tungsten sulfoselenide [P-3m1]; rev-vdW-DF2; density: 8.46 g/cm³; E_hull (compound itself excluded from the hull): 10 meV atom⁻¹
Cs2MgSnTe4 [I-42m]; r2SCAN+rVV10; density: 4.93 g/cm³; E_hull (compound itself excluded from the hull): -18 meV atom⁻¹; E_coh: 3.06 eV atom⁻¹